DFT results

An O atom (neighbours Zn at 1.96 Å (which has 3 O), In at 2.02 Å (5 O), In at 2.18 Å (6 O); 3.08 Å from the defect) at an O vacancy holding one H (charge +1; as H on metal; the missing O was bonded to 1 In and 3 Zn; nearest metals Zn at 1.9 Å, Zn at 2.0 Å, In at 2.0 Å, Zn at 2.8 Å and Zn at 3.3 Å) in InGaZnO$_{4}$ in the amorphous phase was studied in HSE06 on r²SCAN geometries (remark: such values missed their lab check; a learned potential made the glass; includes a lasting rearrangement of the glass), where its ¹⁷O quadrupolar coupling constant C_Q equals 3.58 MHz and its asymmetry parameter of the nuclear quadrupole interaction equals 0.82.